Compound  Case  Functional  Remark  net GPC (Pt, 200 °C) [atoms/nm²]  net GPC (Pt, 300 °C) [atoms/nm²]  net GPC (Pt, 400 °C) [atoms/nm²]
thermal ALD of Pt on Pt(111) from Pt(MeCp)(CH3)3, then O2, then H2  doses: 10 Pa for 2 s then 100 Pa for 10 s then 100 Pa for 10 s, with 5 s purges  a mean-field microkinetic model on rev-vdW-DF2 (worse than guessing on published processes)  this model missed its lab check; the model has no sink for the precursor's carbon, so any that stays limits growth; self-limited growth  0.53  2.4  2.4